First-principles data

GGA-PBE run on CuLaLi₂As₂ (No. 12) finished: magnetic moment = 0.00 Bohr magnetons per atom
GGA-PBE run on BeLi₄N₂ (No. 58) finished: magnetic moment = 0.00 Bohr magnetons per atom